Computed values

Calculations on cubic Co (111) on a cubic Pd (111) substrate, coincidence cell 3 with r2SCAN+rVV10 yield a work of separation W_sep of 4.45 J m-2, a shortest nearest-neighbor distance across the interface of 2.39 angstrom and a work function of Co minus that of Pd of -0.0551 eV.